## CsLuS2 (P63/mmc, #194)
r2SCAN+rVV10 results
average Bader volume per Cs atom: 33.7 Å^3
average Bader volume per Lu atom: 14.0 Å^3
average Bader volume per S atom: 30.6 Å^3

## C12H14N2NiO4 (C2/c)
r2SCAN+rVV10 results
average Bader volume per N atom: 9.9 Å^3
average Bader volume per H atom: 5.8 Å^3
average Bader volume per Ni atom: 9.7 Å^3
average Bader volume per C atom: 9.2 Å^3
average Bader volume per O atom: 16.0 Å^3

## NaSrTmCl6 (P-31c, #163)
r2SCAN+rVV10 results
average Bader volume per Na atom: 9.8 Å^3
average Bader volume per Sr atom: 18.9 Å^3
average Bader volume per Tm atom: 13.7 Å^3
average Bader volume per Cl atom: 34.5 Å^3

## Ca2ZrRuO6 (P21/c, #14)
DFT-r2SCAN results
average Bader volume per Ca atom: 11.6 Å^3
average Bader volume per Zr atom: 9.9 Å^3
average Bader volume per Ru atom: 10.6 Å^3
average Bader volume per O atom: 13.0 Å^3

## C6H4CuN6O4 (C2/m)
r2SCAN+rVV10 results
average Bader volume per Cu atom: 9.8 Å^3
average Bader volume per C atom: 9.4 Å^3
average Bader volume per O atom: 16.3 Å^3
average Bader volume per N atom: 10.2 Å^3
average Bader volume per H atom: 5.8 Å^3

## HfCu12 (I4/mmm, #139)
DFT-r2SCAN results
average Bader volume per Hf atom: 14.5 Å^3
average Bader volume per Cu atom: 12.3 Å^3

## layered antiperovskite Li7O2Br3 (I4/mmm, #139)
DFT-r2SCAN results
average Bader volume per Li atom: 3.4 Å^3
average Bader volume per O atom: 18.5 Å^3
average Bader volume per Br atom: 35.4 Å^3

## La2MoO4(SeO3)2 (P-1, #2)
DFT-r2SCAN results
average Bader volume per La atom: 18.1 Å^3
average Bader volume per Mo atom: 10.6 Å^3
average Bader volume per Se atom: 14.9 Å^3
average Bader volume per O atom: 15.3 Å^3

## ErPtSi (Pnma, #62)
DFT-r2SCAN results
average Bader volume per Er atom: 14.6 Å^3
average Bader volume per Pt atom: 24.4 Å^3
average Bader volume per Si atom: 15.4 Å^3

## Nb3ZnN (Cmcm, #63)
DFT-r2SCAN results
average Bader volume per Nb atom: 15.2 Å^3
average Bader volume per Zn atom: 16.5 Å^3
average Bader volume per N atom: 10.1 Å^3

## Ca4Rh2Zn3 (C2/m, #12)
DFT-r2SCAN results
average Bader volume per Ca atom: 17.9 Å^3
average Bader volume per Rh atom: 29.7 Å^3
average Bader volume per Zn atom: 26.2 Å^3

## Sc3Ni2Zn9 (Immm, #71)
DFT-r2SCAN results
average Bader volume per Sc atom: 11.7 Å^3
average Bader volume per Ni atom: 14.6 Å^3
average Bader volume per Zn atom: 16.6 Å^3

## Tm3Au3Sb4 (I-43d, #220)
DFT-r2SCAN results
average Bader volume per Tm atom: 16.2 Å^3
average Bader volume per Au atom: 24.9 Å^3
average Bader volume per Sb atom: 28.2 Å^3

## AgBiO2 (P63/mmc, #194)
DFT-r2SCAN results
average Bader volume per Ag atom: 25.8 Å^3
average Bader volume per Bi atom: 18.5 Å^3
average Bader volume per O atom: 14.6 Å^3

## Pd2OF2 (I41/amd, #141)
DFT-r2SCAN results
average Bader volume per Pd atom: 20.1 Å^3
average Bader volume per O atom: 9.8 Å^3
average Bader volume per F atom: 16.1 Å^3

## perovskite CaTcO3
DFT-r2SCAN results
average Bader volume per Ca atom: 11.3 Å^3
average Bader volume per Tc atom: 10.4 Å^3
average Bader volume per O atom: 12.1 Å^3

## CrSnSe2 (P21/m, #11)
r2SCAN+rVV10 results
average Bader volume per Cr atom: 10.1 Å^3
average Bader volume per Sn atom: 30.7 Å^3
average Bader volume per Se atom: 26.2 Å^3

## LaPt9In2 (R-3m, #166)
DFT-r2SCAN results
average Bader volume per La atom: 19.7 Å^3
average Bader volume per Pt atom: 18.3 Å^3
average Bader volume per In atom: 17.3 Å^3

## Mg6ZnIn (P4/mmm)
DFT-r2SCAN results
average Bader volume per Mg atom: 11.8 Å^3
average Bader volume per Zn atom: 44.1 Å^3
average Bader volume per In atom: 52.9 Å^3

## Zr5Mn (C2/m, #12)
DFT-r2SCAN results
average Bader volume per Zr atom: 21.6 Å^3
average Bader volume per Mn atom: 22.1 Å^3

## YSc2Zr2 (P4/mbm, #127)
DFT-r2SCAN results
average Bader volume per Y atom: 21.6 Å^3
average Bader volume per Sc atom: 16.3 Å^3
average Bader volume per Zr atom: 37.5 Å^3

## Sc3GeN (P4/mbm, #127)
DFT-r2SCAN results
average Bader volume per Sc atom: 11.5 Å^3
average Bader volume per Ge atom: 33.7 Å^3
average Bader volume per N atom: 14.3 Å^3

## Ca2Pd3GaSi4 (P-4m2, #115)
DFT-r2SCAN results
average Bader volume per Ca atom: 13.2 Å^3
average Bader volume per Pd atom: 21.7 Å^3
average Bader volume per Ga atom: 16.2 Å^3
average Bader volume per Si atom: 16.9 Å^3

## CaSnO3 (C2/c)
DFT-r2SCAN results
average Bader volume per Ca atom: 12.0 Å^3
average Bader volume per Sn atom: 9.6 Å^3
average Bader volume per O atom: 13.7 Å^3